First-principles data

Compound	Space group	System	Theory	Remark	Surface energy [J/m²]
YPdGa	Pnma	(001) surface, 7.5 Å film	HSE	doubtful: it includes the strain energy of another functional's geometry	1.5
ScPd2In2	P-3m1	(0001) surface, 10.9 Å film	BEEF-vdW	doubtful: it includes the strain energy of another functional's geometry	0.9
SrHfPd₂	P4/mmm	(110) surface, 7.2 Å film	MACE-MPA-0 (machine-learned potential)	-	0.8
Sc₂PtPd	Fm3̄m	(110) surface, 9.2 Å film	HSE	doubtful: it includes the strain energy of another functional's geometry	1.3
MnRhP	Pnma	(001) surface, 14.0 Å film	rMS-RPBEl	doubtful: it includes the strain energy of another functional's geometry	1.5
Na₃H₂I	Immm	(010) surface, 9.4 Å film	HISS	doubtful: it includes the strain energy of another functional's geometry	0.2
Sr₂Pd	Pnma	(001) surface, 19.3 Å film	r2SCAN+SOC	doubtful: it includes the strain energy of another functional's geometry	0.4
CsSrBi	P4/nmm	(101) surface, 9.6 Å film	HSE	-	0.3
SrCa₂Zn₂	I4/mmm	(100) surface, 7.4 Å film	r2SCAN+SOC	doubtful: it includes the strain energy of another functional's geometry	0.5
Ta₄IrCo	P4/mcc	(101) surface, 5.9 Å film	GGA-PBEsol	-	3.0
GaAl₂P₃	C222₁	(110) surface, 5.2 Å film	HISS	doubtful: it includes the strain energy of another functional's geometry	1.2
ZrNbSb	Pnma	(100) surface, 7.3 Å film	GGA-PBEsol	-	2.3